Simulation summary

According to SG4, orthorhombic ZrPdLi in Fmm2 has a density of states within about 0.4 eV of the Fermi level of 0.729 states/eV per atom.